Crystal  Theory  Remark  k_hop per path along the easiest direction (T = 25 °C) [s⁻¹]  k_hop per path along the easiest direction (T = 100 °C) [s⁻¹]  k_hop per path along the easiest direction (T = 250 °C) [s⁻¹]  k_hop per path along the easiest direction (T = 400 °C) [s⁻¹]
isolated Cu_ad on Ru(0001) with a 1/4 ML C adlayer  transition-state theory on PBEsol with r2SCAN+rVV10's prefactor  not checked against measurements; the added element's arrangement is assumed  1.9e+07  2e+08  3.1e+09  1.4e+10